alpha-titanium (P6₃/mmc) by DFT (LDA) -> DOS near EF (about ±0.2 eV) 1.062 states/eV per atom, mean Fermi velocity ⟨vF⟩ 2.739 10⁵ m/s